Computed values

[transition-state theory on optB88-vdW//r2SCAN+rVV10 (no better than guessing on published processes)] clean Ru(0001) vs. amorphous HfO₂ with 6.7 OH/nm², initial uptake of HfCl4 after the inhibitor diethyl disulfide (100 Pa; a layer with a one-molecule gap in each cell wherever it stays), p_precursor = 10 Pa (remark: r2SCAN+rVV10 missed its lab check on sticking probabilities; first steps on ideal surfaces, not a film's selectivity; one patch of a glass that a learned potential made; this approach missed its lab check on selectivity; uptake on HfO2 may be too high; uptake on Ru(0001) is rough): log10 of the relative uptake rate on Ru(0001) versus HfO₂ at 150 °C = 0.0, log10 of the relative uptake rate on Ru(0001) versus HfO₂ at 250 °C = 0.0, log10 of the relative uptake rate on Ru(0001) versus HfO₂ at 350 °C = 0.0